{"formula": "F on O's site in amorphous In-Ga-Zn oxide (In:Ga:Zn = 4:1:1)", "case": "at an O site originally bonded to In at 2.07 Å, In at 2.10 Å, In at 2.23 Å", "xc": "DFT-r2SCAN", "remark": "a learned potential made the glass; not checked against measurements; one site in one model; includes a lasting rearrangement of the glass", "Fermi level, counted upwards from the conduction band minimum, at which the ion takes two electrons and parts into a neutral O vacancy and a distant ion (charge +1) [eV]": 1.01}
{"formula": "F on O's site in amorphous InGaZnO4 of low density (5.53 g/cm³)", "case": "at an O site originally bonded to Ga at 1.81 Å, Ga at 1.90 Å, In at 2.14 Å", "xc": "HISS", "remark": "a learned potential made the glass; not checked against measurements; one site in one model", "Fermi level, counted upwards from the conduction band minimum, at which the ion takes two electrons and parts into a neutral O vacancy and a distant ion (charge +1) [eV]": -0.05}
{"formula": "chlorine-on-oxygen substitutional defect in amorphous indium-gallium-zinc oxide (In:Ga:Zn molar ratio of 2:1:1)", "case": "O site originally coordinated by two Zn at 1.99 and 2.02 Å and two In at 2.15 and 2.17 Å", "xc": "DFT-r2SCAN", "remark": "a learned potential made the glass; not checked against measurements; one site in one model", "Fermi level, counted upwards from the conduction band minimum, at which the ion takes two electrons and parts into a neutral O vacancy and a distant ion (charge +1) [eV]": 0.36}
{"formula": "fluorine-on-oxygen substitutional defect in amorphous indium-gallium-zinc oxide (In:Ga:Zn molar ratio of 1:1:2)", "case": "nearest neighbors of the original O atom: In (2.04 Å), Zn (2.07 Å), Zn (2.10 Å), In (2.17 Å)", "xc": "HISS", "remark": "a learned potential made the glass; not checked against measurements; one site in one model", "Fermi level, counted upwards from the conduction band minimum, at which the ion takes two electrons and parts into a neutral O vacancy and a distant ion (charge +1) [eV]": 0.08}
{"formula": "F on O's site in amorphous Ga-Zn oxide (Ga:Zn = 1:1)", "case": "at an O site originally bonded to Ga at 1.80 Å, Ga at 1.83 Å, Zn at 1.95 Å", "xc": "DFT-HSE06", "remark": "a learned potential made the glass; not checked against measurements; one site in one model", "Fermi level, counted upwards from the conduction band minimum, at which the ion takes two electrons and parts into a neutral O vacancy and a distant ion (charge +1) [eV]": 0.10}
{"formula": "chlorine-on-oxygen substitutional defect in amorphous indium-gallium-zinc oxide (In:Ga:Zn molar ratio of 2:3:1)", "case": "O site originally coordinated by two Ga at 1.94 and 2.06 Å and two In at 2.23 and 2.37 Å", "xc": "DFT-HSE06", "remark": "a learned potential made the glass; not checked against measurements; one site in one model", "Fermi level, counted upwards from the conduction band minimum, at which the ion takes two electrons and parts into a neutral O vacancy and a distant ion (charge +1) [eV]": 0.82}
{"formula": "F dopant at the O site of amorphous In-Zn-O with cation ratio In:Zn = 2:1", "case": "at an O position whose bonds to In were 2.07, 2.15, 2.23 and 2.52 Å long before the defect was created", "xc": "HISS", "remark": "a learned potential made the glass; not checked against measurements; one site in one model", "Fermi level, counted upwards from the conduction band minimum, at which the ion takes two electrons and parts into a neutral O vacancy and a distant ion (charge +1) [eV]": 0.19}